First-principles data

GGA-PBEsol gives ordered AlAs0.5P0.5 (R3m) an electron band mass of 0.31 m0.

GFN1-xTB (tight binding) predicts that ordered Sn0.25Si1.25Ge0.5C (P3m1) (-1.2% uniaxial strain along [1-100]) has a cell volume per atom of 14.9 Å3/atom.